Relaxed structures from a DFT study of these cases:
- an O vacancy with 2 N in place of 2 O beside it near the interface of amorphous Al2O3 on amorphous InGaZnO4
- an O vacancy near the interface of amorphous Al2O3 on amorphous InGaZnO4

They can include metastable forms and reference structures, such as a clean host or a free molecule. Learned potentials proposed many of the starting structures, and made any amorphous part.

A periodic cell (Al52Ga20In20N2O155Zn20, charge +5, net moment 1 μB), relaxed in r2SCAN:
269
Lattice="11 0 0 0 11 0 0 0 25.6374" pbc="T T T"
Ga 8.302 3.771 0.34
O 7.627 9.49 0.275
O 0.308 9.924 0.26
Zn 7.04 0.305 0.453
Zn 3.601 0.569 0.529
In 2.627 3.982 0.518
O 5.698 7.288 0.778
Ga 5.759 5.384 1.086
In 10.958 6.105 1.125
In 9.468 9.044 1.077
O 5.968 3.271 1.189
O 8.981 5.308 1.199
In 3.56 7.512 1.188
O 1.388 7.744 1.257
O 3.903 5.387 1.469
O 3.523 9.827 1.456
O 3.211 2.188 1.554
O 9.084 2.624 1.624
Zn 10.989 2.836 1.583
O 0.6 0.957 1.736
Zn 1.641 9.757 1.747
O 0.969 4.388 2.147
O 6.157 0.308 2.237
Ga 6.016 2.109 2.532
O 9.817 7.485 2.572
O 9.094 10.431 2.615
O 6.399 5.619 2.913
Zn 8.475 5.875 3.038
Ga 10.645 0.264 3.106
In 4.757 10.005 3.148
Ga 2.999 1.837 3.305
O 4.291 7.917 3.295
Zn 8.975 2.961 3.502
O 0.719 9.713 3.54
O 4.71 2.561 3.817
Zn 4.955 4.621 3.754
O 1.334 6.543 3.837
Ga 0.154 7.923 3.762
O 7.249 2.123 3.915
Ga 1.505 4.64 3.88
O 3.292 0.183 4.051
In 7.918 0.106 4.212
O 1.74 2.655 4.293
In 6.079 7.452 4.316
O 10 1.391 4.392
O 9.281 4.606 4.426
O 3.26 4.928 4.596
O 6.317 9.648 4.615
Zn 3.103 6.993 4.669
O 7.908 6.847 4.977
Zn 2.043 10.129 4.97
Ga 5.712 2.285 5.443
O 5.997 4.146 5.547
O 10.829 7.802 5.633
Zn 0.027 2.473 5.681
O 0.776 4.388 5.686
Zn 10.689 5.832 5.845
O 2.599 8.515 5.813
O 4.823 6.864 5.921
O 8.826 10.067 5.905
In 7.937 4.874 6.001
O 6.961 1.202 6.245
In 2.7 3.536 6.162
O 4.144 1.949 6.515
In 8.894 8.015 6.537
In 6.734 10.246 6.841
O 1.124 10.397 6.781
Zn 5.151 5.192 6.945
Ga 1.054 8.444 7.024
Zn 2.726 0.578 7.155
O 1.458 2.182 7.227
O 9.343 6.011 7.218
O 9.77 2.159 7.272
O 4.682 10.126 7.43
In 10.145 10.983 7.392
In 4.07 8.063 7.467
O 7.073 8.329 7.502
O 7.501 4.096 7.924
O 3.719 4.191 7.879
O 2.161 7.342 8.024
In 7.775 2.047 8.146
O 10.432 8.682 8.176
Ga 4.296 2.516 8.463
O 8.296 10.924 8.492
O 5.448 6.112 8.574
O 5.791 1.515 8.791
In 0.207 2.832 8.808
Zn 8.838 5.139 8.932
O 3.328 0.844 9.079
Ga 4.888 10.652 9.238
Zn 2.005 6.008 9.334
O 10.921 0.739 9.376
In 6.684 7.61 9.356
O 4.737 8.615 9.559
O 1.677 4.042 9.92
Ga 10.159 7.875 9.856
Zn 1.674 0.435 10.036
O 9.944 4.004 10.001
O 8.55 6.87 9.986
Ga 4.857 5.241 10.085
O 4.539 3.415 10.331
O 7.941 1.899 10.389
O 0.448 6.719 10.386
In 9.127 0.105 10.451
N 2.143 9.546 10.553
O 3.408 6.23 10.693
O 6 10.639 10.688
Zn 6.041 1.692 10.797
O 5.972 6.482 11.129
O 9.752 9.221 11.123
Ga 2.856 3.184 11.2
Ga 4.399 7.703 11.206
O 2.004 1.579 11.536
N 2.508 8.917 11.463
In 0.586 5.062 11.594
In 9.038 2.954 11.736
Zn 7.817 6.427 11.909
O 9.939 0.856 12.296
O 4.991 1.514 12.428
O 10.933 3.306 12.498
O 8.258 4.715 12.496
Zn 5.248 10.578 12.481
O 2.565 4.307 12.59
O 4.888 8.616 12.71
Ga 0.687 1.394 12.835
O 7.978 8.023 13.026
Ga 9.581 9.023 12.977
Ga 1.844 9.238 13.326
O 0.305 8.234 13.378
O 10.983 5.569 13.565
O 7.82 2.274 13.657
Ga 5.959 2.161 13.794
Zn 3.974 4.396 13.815
O 1.492 10.93 13.806
O 5.876 4.005 13.937
Ga 6.402 8.527 13.868
Al 7.716 4.251 14.108
Al 10.843 3.92 14.24
O 6.351 10.355 14.154
O 0.251 2.086 14.513
O 9.463 10.023 14.506
Al 0.37 6.903 14.578
In 9.267 1.122 14.814
O 2.92 9.14 14.858
O 7.432 5.793 15.027
O 9.238 3.803 15.064
O 4.106 5.884 15.228
O 1.914 6.735 15.352
O 5.624 7.748 15.379
O 5.422 1.596 15.483
O 3.252 3.534 15.541
Al 3.572 7.594 15.505
Al 1.948 10.546 15.623
O 10.11 7.305 15.707
Al 6.217 0.042 15.778
O 0.784 4.212 15.782
Al 5.796 5.86 15.81
Al 2.41 5.066 15.97
Al 9.774 9.088 16.028
O 2.208 1.153 16.234
Al 1.05 2.44 16.165
Al 8.521 6.619 16.214
O 7.87 0.41 16.309
O 0.418 9.806 16.291
Al 4.604 2.883 16.447
O 8.119 8.42 16.357
O 10.352 1.949 16.753
O 5.678 4.291 16.76
O 5.44 9.854 16.82
Al 9.47 3.541 16.881
Al 6.489 8.368 17.008
O 8.809 5.205 17.277
O 3.786 7.768 17.308
O 7.852 2.895 17.445
O 6.664 6.521 17.389
O 2.68 10.259 17.514
Al 7.125 4.48 17.75
O 2.397 5.316 17.727
Al 7.836 1.21 17.903
O 4.226 2.104 17.947
Al 4.114 9.413 17.906
O 1.47 2.708 18.013
Al 0.905 9.703 18.021
Al 2.582 1.19 18.129
Al 2.617 6.931 18.392
O 1.315 8.075 18.512
O 10.138 9.218 18.518
O 10.251 3.633 18.568
O 6.379 0.579 18.65
Al 10.799 1.879 18.712
Al 1.099 4.402 18.676
O 0.867 0.313 18.793
O 6.673 8.605 18.766
O 9.246 0.914 18.899
O 0.087 5.868 18.866
Al 7.161 6.911 19.244
Al 9.415 5.185 19.256
O 8.909 6.973 19.333
Al 10.663 7.563 19.276
O 7.4 4.91 19.424
Al 5.065 1.626 19.491
O 4.471 9.426 19.662
Al 9.424 10.355 19.692
O 3.299 0.963 19.844
Al 6.314 10.062 19.859
O 3.383 6.806 19.958
O 1.868 4.319 20.331
O 0.443 1.99 20.445
O 5.881 6.507 20.412
O 5.962 2.906 20.453
O 7.943 10.222 20.539
Al 0.947 0.26 20.715
Al 4.771 7.856 20.796
O 5.52 0.466 20.896
Al 6.107 4.73 20.853
O 2.055 9.832 20.86
Al 3.719 10.587 20.95
O 9.751 4.831 20.958
O 0.102 7.564 20.996
Al 2.911 5.551 21.106
O 10.432 10.409 21.083
Al 1.291 3.071 21.483
O 6.12 8.898 21.498
O 4.349 4.675 21.678
Al 6.596 1.76 21.827
Al 0.026 5.878 21.836
Al 1.646 8.243 21.802
O 3.56 8.252 22.078
O 8.275 2.431 22.247
O 1.776 6.337 22.194
Al 7.566 9.671 22.171
O 7.178 4.944 22.332
Al 8.871 4.291 22.413
O 0.969 0.551 22.522
O 2.689 2.535 22.51
O 0.406 4.031 22.631
O 3.844 10.99 22.748
Al 4.136 3.456 22.945
Al 10.595 10.286 22.875
O 6.976 0.171 23.009
O 9.044 9.127 23.009
O 5.623 2.518 23.126
O 9.761 6.005 23.115
Al 2.45 0.918 23.28
O 0.761 8.918 23.302
Al 6.584 5.83 23.746
O 5.021 6.489 23.731
Al 4.115 7.941 23.707
Al 5.337 10.86 23.702
Al 8.756 1.807 23.848
Al 9.262 7.522 23.791
O 9.998 0.561 24.199
O 9.334 3.607 24.237
Al 0.128 3.948 24.33
O 7.574 7.229 24.256
O 5.342 9.179 24.292
O 4.09 3.552 24.718
O 2.149 0.528 24.925
O 2.805 8.025 24.851
Al 5.745 2.718 25.005
Al 1.048 8.415 25.03
O 7.539 2.021 25.145
O 6.721 4.687 25.133
O 5.247 0.878 25.173
O 1.042 5.152 25.223
O 10.297 7.66 25.249
O 0.591 2.571 25.328
Al 6.54 8.28 25.251
Al 0.462 0.743 25.464

A periodic cell (Al52Ga20In20N2O155Zn20, charge +6), relaxed in HSE06:
269
Lattice="11 0 0 0 11 0 0 0 25.6374" pbc="T T T"
O 0.294 9.909 0.238
Ga 8.315 3.771 0.334
O 7.634 9.472 0.267
Zn 7.034 0.285 0.428
Zn 3.594 0.578 0.511
In 2.652 3.987 0.52
O 5.692 7.303 0.763
Ga 5.763 5.404 1.073
In 10.973 6.094 1.1
In 9.47 9.022 1.053
O 5.975 3.26 1.192
O 9.008 5.304 1.185
In 3.565 7.523 1.164
O 1.395 7.73 1.238
O 3.912 5.401 1.456
O 3.518 9.834 1.455
O 3.199 2.188 1.56
O 9.093 2.647 1.635
Zn 0.005 2.827 1.553
O 0.597 0.938 1.709
Zn 1.632 9.756 1.711
O 0.982 4.382 2.148
O 6.167 0.293 2.232
Ga 6.039 2.093 2.526
O 9.826 7.482 2.555
O 9.111 10.407 2.599
O 6.399 5.637 2.901
Zn 8.479 5.869 3.011
Ga 10.649 0.26 3.082
In 4.754 10.008 3.129
Ga 3.022 1.832 3.311
O 4.304 7.929 3.284
Zn 8.972 2.942 3.515
O 0.722 9.706 3.518
Zn 4.96 4.61 3.729
Ga 0.157 7.923 3.739
O 4.735 2.554 3.81
O 1.331 6.543 3.845
O 7.255 2.072 3.927
Ga 1.53 4.644 3.869
O 3.311 0.18 4.063
In 7.917 0.063 4.155
O 1.781 2.66 4.309
In 6.078 7.455 4.3
O 10.031 1.388 4.374
O 9.258 4.609 4.432
O 3.276 4.939 4.6
Zn 3.104 7.01 4.649
O 6.322 9.648 4.595
Zn 2.037 10.106 4.936
O 7.89 6.854 4.985
Ga 5.721 2.288 5.439
O 6.004 4.148 5.542
O 10.83 7.807 5.621
Zn 0.038 2.489 5.657
O 0.783 4.395 5.668
Zn 10.645 5.817 5.765
O 2.586 8.513 5.825
O 4.824 6.906 5.918
O 8.819 10.078 5.886
In 7.922 4.888 6
In 2.697 3.55 6.158
O 6.938 1.216 6.287
O 4.14 1.962 6.515
In 8.91 8.017 6.51
In 6.75 10.242 6.787
O 1.11 10.418 6.76
Zn 5.111 5.216 6.895
Ga 1.04 8.463 7.018
Zn 2.701 0.615 7.121
O 9.344 6.011 7.197
O 1.462 2.226 7.262
O 9.775 2.164 7.259
In 10.136 0.003 7.36
O 4.74 10.105 7.446
In 4.06 8.089 7.456
O 7.126 8.36 7.499
O 7.521 4.083 7.914
O 3.726 4.195 7.867
In 7.774 2.042 8.147
O 2.164 7.452 8.101
O 10.428 8.682 8.178
Ga 4.313 2.524 8.442
O 5.42 6.123 8.543
O 8.333 10.945 8.497
O 5.796 1.535 8.821
In 0.16 2.891 8.773
Zn 8.842 5.135 8.914
O 3.355 0.824 9.04
Ga 4.938 10.669 9.226
In 6.697 7.573 9.289
O 10.937 0.769 9.362
Zn 1.978 6.077 9.378
O 4.763 8.618 9.581
Ga 10.123 7.877 9.849
Zn 1.704 0.7 9.943
O 1.656 4.076 9.939
O 9.938 4.014 10.017
Ga 4.808 5.247 10.032
O 8.536 6.864 9.978
O 4.502 3.441 10.313
In 9.17 0.112 10.439
O 7.97 1.889 10.403
O 0.414 6.736 10.428
N 1.936 9.367 10.36
O 3.424 6.311 10.703
O 5.962 10.661 10.721
Zn 6.066 1.695 10.819
O 6.006 6.438 11.084
O 9.729 9.215 11.141
Ga 2.848 3.236 11.217
Ga 4.56 7.668 11.204
N 2.078 9.022 11.383
O 2.048 1.594 11.57
In 0.547 5.053 11.604
In 9.041 2.936 11.764
Zn 7.825 6.405 11.908
O 9.982 0.833 12.278
O 5.027 1.568 12.457
O 10.941 3.285 12.509
O 8.273 4.7 12.515
Zn 5.209 10.623 12.505
O 2.577 4.358 12.597
O 4.797 8.632 12.707
Ga 0.699 1.387 12.845
O 7.906 8.033 13.011
Ga 9.503 9.021 12.994
O 0.24 8.165 13.401
O 10.949 5.537 13.574
Ga 1.683 9.191 13.587
O 7.852 2.257 13.677
Ga 5.993 2.176 13.835
Zn 3.984 4.382 13.839
O 1.562 10.934 13.824
Ga 6.343 8.536 13.874
O 5.905 4.017 13.983
Al 7.742 4.261 14.135
O 6.309 10.353 14.167
Al 10.844 3.89 14.252
O 0.252 2.059 14.526
O 9.489 10.011 14.532
Al 0.329 6.829 14.632
In 9.276 1.113 14.86
O 2.935 9.127 14.918
O 7.45 5.798 15.044
O 9.248 3.791 15.088
O 4.106 5.869 15.267
O 1.913 6.725 15.333
O 5.608 7.733 15.378
O 5.434 1.597 15.509
Al 3.583 7.568 15.543
O 3.273 3.53 15.552
Al 2.02 10.569 15.715
Al 6.215 0.038 15.798
O 0.804 4.203 15.77
Al 5.809 5.835 15.816
O 10.104 7.289 15.768
Al 2.425 5.056 15.981
Al 9.786 9.078 16.084
Al 1.048 2.442 16.186
O 7.869 0.406 16.318
O 2.234 1.185 16.265
Al 8.495 6.622 16.269
O 0.459 9.795 16.279
O 8.114 8.43 16.363
Al 4.613 2.881 16.472
O 10.356 1.945 16.762
O 5.689 4.285 16.784
O 5.436 9.84 16.82
Al 9.466 3.53 16.903
Al 6.486 8.362 17.013
O 8.802 5.186 17.296
O 3.785 7.761 17.332
O 6.684 6.524 17.379
O 7.855 2.88 17.464
O 2.699 10.261 17.514
O 2.385 5.319 17.731
Al 7.13 4.459 17.773
Al 7.833 1.198 17.919
Al 4.126 9.403 17.924
O 4.23 2.116 17.974
O 1.467 2.715 18.026
Al 0.916 9.699 18.025
Al 2.59 1.216 18.162
Al 2.612 6.924 18.411
O 1.315 8.075 18.516
O 10.135 9.217 18.466
O 10.254 3.629 18.578
O 6.374 0.568 18.651
Al 10.802 1.877 18.725
Al 1.094 4.404 18.689
O 0.879 0.31 18.787
O 6.648 8.588 18.77
O 9.254 0.903 18.894
O 0.082 5.865 18.86
Al 9.413 5.187 19.257
Al 7.156 6.902 19.253
O 8.906 6.977 19.309
Al 10.663 7.555 19.267
O 7.394 4.916 19.434
Al 5.073 1.619 19.508
O 4.469 9.425 19.672
Al 9.43 10.342 19.677
O 3.306 0.959 19.855
Al 6.311 10.052 19.869
O 3.386 6.798 19.967
O 1.867 4.321 20.338
O 0.458 1.98 20.444
O 5.881 6.502 20.424
O 5.966 2.905 20.461
O 7.952 10.2 20.521
Al 0.952 0.25 20.714
Al 4.776 7.853 20.801
O 5.53 0.464 20.901
Al 6.103 4.726 20.871
O 2.058 9.825 20.854
O 9.746 4.836 20.953
O 0.103 7.558 20.982
Al 3.719 10.578 20.956
Al 2.912 5.548 21.117
O 10.441 10.39 21.061
Al 1.292 3.068 21.484
O 6.122 8.904 21.49
O 4.346 4.667 21.692
Al 6.604 1.765 21.832
Al 0.025 5.875 21.827
Al 1.645 8.236 21.794
O 3.562 8.252 22.073
O 8.278 2.437 22.247
O 1.771 6.339 22.189
Al 7.571 9.673 22.161
O 7.178 4.94 22.342
Al 8.876 4.298 22.415
O 0.965 0.538 22.513
O 2.682 2.532 22.519
O 0.398 4.028 22.62
O 3.844 10.993 22.742
Al 10.592 10.275 22.86
O 6.985 0.173 22.998
Al 4.137 3.441 22.951
O 9.045 9.121 22.993
O 5.622 2.504 23.131
O 9.761 6.002 23.102
Al 2.442 0.909 23.272
O 0.756 8.908 23.288
O 5.036 6.51 23.734
Al 4.122 7.955 23.701
Al 5.343 10.872 23.683
Al 8.76 1.81 23.841
Al 6.588 5.83 23.75
Al 9.268 7.518 23.777
O 9.991 0.552 24.176
O 9.336 3.609 24.233
O 7.583 7.227 24.247
Al 0.133 3.93 24.319
O 5.351 9.192 24.275
O 4.1 3.544 24.721
O 2.809 8.034 24.841
O 2.142 0.513 24.912
Al 5.754 2.71 25.01
Al 1.048 8.409 25.011
O 7.548 2.022 25.143
O 6.725 4.697 25.147
O 5.253 0.872 25.167
O 1.057 5.112 25.227
O 10.306 7.647 25.233
Al 6.54 8.278 25.228
O 0.572 2.545 25.303
Al 0.452 0.728 25.438

A periodic cell (Al52Ga20In20N2O155Zn20, charge +5, net moment 1 μB), relaxed in HSE06:
269
Lattice="11 0 0 0 11 0 0 0 25.6374" pbc="T T T"
O 0.285 9.918 0.242
Ga 8.306 3.784 0.329
O 7.624 9.481 0.264
Zn 7.016 0.292 0.442
Zn 3.592 0.578 0.524
In 2.64 3.994 0.513
O 5.689 7.306 0.766
Ga 5.747 5.402 1.083
In 10.961 6.105 1.103
In 9.456 9.038 1.061
O 5.958 3.266 1.19
O 8.993 5.319 1.182
In 3.562 7.533 1.16
O 1.39 7.739 1.228
O 3.892 5.418 1.428
Zn 0.002 2.837 1.546
O 3.513 9.827 1.465
O 3.191 2.196 1.558
O 9.091 2.658 1.617
O 0.578 0.948 1.703
Zn 1.624 9.759 1.718
O 0.973 4.393 2.138
O 6.127 0.312 2.225
Ga 6.031 2.109 2.535
O 9.816 7.497 2.55
O 9.077 10.422 2.612
O 6.382 5.634 2.906
Zn 8.459 5.884 3.012
Ga 10.625 0.268 3.072
In 4.75 10.013 3.146
Ga 3.024 1.85 3.313
O 4.306 7.928 3.305
Zn 8.974 2.956 3.499
O 0.702 9.719 3.513
Ga 0.142 7.932 3.743
O 4.733 2.565 3.824
Zn 4.976 4.618 3.784
O 1.317 6.553 3.824
O 7.258 2.1 3.918
Ga 1.514 4.65 3.863
O 3.295 0.19 4.051
In 7.923 0.097 4.216
O 1.778 2.68 4.296
In 6.061 7.469 4.349
O 10.02 1.399 4.366
O 9.252 4.622 4.409
O 3.265 4.964 4.592
Zn 3.087 7.011 4.649
O 6.314 9.655 4.608
Zn 2.012 10.143 4.941
O 7.879 6.851 4.979
Ga 5.704 2.298 5.47
O 5.982 4.162 5.575
O 0.767 4.402 5.65
O 10.812 7.811 5.613
Zn 0.031 2.474 5.68
Zn 10.644 5.825 5.788
O 2.569 8.529 5.788
O 8.816 10.066 5.908
In 7.927 4.873 5.989
O 4.818 6.916 5.991
O 6.936 1.183 6.25
In 2.689 3.582 6.16
O 4.13 2 6.526
In 8.888 8.01 6.523
In 6.737 10.229 6.822
O 1.115 10.408 6.765
Zn 5.114 5.243 6.973
Ga 1.024 8.45 7.006
Zn 2.669 0.649 7.157
O 1.45 2.242 7.224
O 9.333 6.026 7.193
O 9.8 2.083 7.271
In 3.999 8.169 7.434
O 4.69 10.164 7.42
In 10.144 10.955 7.401
O 7.093 8.339 7.498
O 7.651 3.996 7.848
O 3.686 4.234 7.878
O 2.145 7.38 8.021
In 7.794 1.992 8.15
O 10.432 8.68 8.174
Ga 4.289 2.561 8.465
O 8.313 10.907 8.517
O 5.763 5.828 8.65
O 5.784 1.546 8.79
In 0.194 2.815 8.812
Zn 8.849 5.121 8.91
O 3.309 0.889 9.053
Ga 4.876 10.728 9.193
Zn 2.026 6.021 9.335
In 6.699 7.538 9.309
O 10.957 0.728 9.379
O 4.784 8.531 9.486
O 1.659 4.03 9.932
Ga 10.165 7.865 9.859
O 9.937 3.972 9.997
O 8.566 6.859 9.983
Zn 1.701 0.455 10.077
Ga 4.932 5.205 10.142
O 4.523 3.396 10.339
O 7.953 1.859 10.418
O 0.453 6.702 10.388
In 9.187 0.106 10.454
O 3.473 6.229 10.628
N 2.201 9.554 10.581
O 5.864 10.647 10.689
Zn 6.043 1.676 10.811
O 9.756 9.211 11.131
Ga 2.844 3.198 11.203
O 5.99 6.493 11.168
Ga 4.448 7.703 11.176
N 2.515 8.903 11.485
O 2.024 1.588 11.579
In 0.598 5.056 11.604
In 9.049 2.947 11.742
Zn 7.833 6.424 11.915
O 9.967 0.859 12.283
O 5.031 1.536 12.47
O 10.938 3.31 12.512
O 8.262 4.7 12.504
Zn 5.205 10.594 12.513
O 2.592 4.348 12.573
O 4.886 8.617 12.696
Ga 0.693 1.388 12.857
O 7.974 8.024 13.04
Ga 9.575 9.01 12.986
Ga 1.833 9.223 13.347
O 0.297 8.225 13.398
O 10.994 5.564 13.57
O 7.849 2.272 13.691
Ga 5.992 2.167 13.835
Zn 3.982 4.39 13.831
O 1.498 10.918 13.822
Ga 6.388 8.527 13.864
O 5.897 4.008 13.969
Al 7.735 4.255 14.123
Al 10.843 3.918 14.248
O 6.334 10.35 14.173
O 0.229 2.075 14.525
O 9.465 10.026 14.508
Al 0.369 6.889 14.593
In 9.267 1.115 14.843
O 2.911 9.123 14.87
O 7.44 5.792 15.043
O 9.249 3.825 15.085
O 4.107 5.881 15.246
O 1.914 6.719 15.361
O 5.627 7.74 15.381
O 5.436 1.596 15.511
O 3.269 3.532 15.548
Al 3.567 7.582 15.521
Al 1.944 10.536 15.64
O 10.102 7.297 15.711
Al 6.217 0.035 15.796
O 0.799 4.196 15.778
Al 5.801 5.85 15.813
Al 2.417 5.055 15.981
Al 9.773 9.077 16.018
O 2.194 1.149 16.243
Al 1.035 2.432 16.177
Al 8.514 6.619 16.235
O 7.869 0.411 16.32
O 0.41 9.796 16.301
O 8.124 8.42 16.375
Al 4.611 2.883 16.464
O 10.341 1.95 16.764
O 5.68 4.292 16.779
O 5.439 9.844 16.829
Al 9.468 3.543 16.894
Al 6.487 8.359 17.011
O 8.81 5.205 17.296
O 3.78 7.763 17.317
O 6.673 6.518 17.389
O 7.854 2.898 17.458
O 2.675 10.253 17.511
O 2.386 5.312 17.734
Al 7.128 4.482 17.759
Al 7.835 1.213 17.912
Al 4.109 9.406 17.908
O 4.217 2.102 17.956
O 1.464 2.704 18.018
Al 0.898 9.696 18.031
Al 2.576 1.187 18.134
Al 2.609 6.925 18.397
O 1.312 8.071 18.519
O 10.143 9.214 18.538
O 10.256 3.636 18.574
O 6.377 0.581 18.653
Al 10.799 1.879 18.718
Al 1.093 4.399 18.684
O 0.866 0.31 18.796
O 6.655 8.591 18.77
O 9.246 0.915 18.902
O 0.086 5.866 18.883
Al 7.157 6.904 19.25
Al 9.414 5.189 19.26
O 8.905 6.97 19.333
Al 10.659 7.562 19.285
O 7.391 4.912 19.432
Al 5.06 1.619 19.495
O 4.464 9.425 19.66
Al 9.425 10.358 19.694
O 3.298 0.953 19.842
Al 6.307 10.057 19.858
O 3.386 6.799 19.956
O 1.872 4.316 20.333
O 0.451 1.988 20.445
O 5.88 6.505 20.421
O 5.951 2.906 20.458
O 7.94 10.214 20.527
Al 0.944 0.258 20.718
Al 4.771 7.856 20.788
O 5.518 0.465 20.895
Al 6.1 4.729 20.862
O 2.048 9.829 20.861
Al 3.712 10.579 20.947
O 9.741 4.829 20.959
O 0.094 7.562 21.001
Al 2.91 5.552 21.106
O 10.426 10.417 21.085
Al 1.294 3.071 21.482
O 6.114 8.906 21.489
O 4.343 4.673 21.688
Al 6.591 1.765 21.825
Al 0.022 5.874 21.83
Al 1.638 8.24 21.799
O 3.557 8.252 22.066
O 8.264 2.438 22.245
O 1.771 6.34 22.184
Al 7.561 9.676 22.16
O 7.168 4.943 22.34
Al 8.863 4.297 22.414
O 0.964 0.548 22.521
O 2.684 2.531 22.514
O 0.407 4.036 22.62
O 3.838 10.991 22.739
Al 4.133 3.446 22.945
Al 10.587 10.284 22.87
O 6.976 0.176 22.997
O 9.035 9.125 22.997
O 5.616 2.507 23.128
O 9.757 6.004 23.107
Al 2.443 0.912 23.275
O 0.75 8.916 23.294
O 5.028 6.513 23.735
Al 4.116 7.959 23.694
Al 5.335 10.873 23.681
Al 8.744 1.81 23.841
Al 6.58 5.833 23.75
Al 9.262 7.522 23.778
O 9.983 0.559 24.181
O 9.328 3.61 24.226
O 7.576 7.23 24.246
Al 0.125 3.939 24.314
O 5.345 9.193 24.274
O 4.091 3.548 24.715
O 2.804 8.044 24.835
O 2.142 0.516 24.917
Al 5.742 2.712 25.009
Al 1.041 8.416 25.017
O 7.535 2.026 25.143
O 6.717 4.701 25.146
O 5.24 0.875 25.162
O 1.041 5.124 25.224
O 10.294 7.659 25.236
Al 6.534 8.28 25.23
O 0.575 2.555 25.295
Al 0.449 0.736 25.438
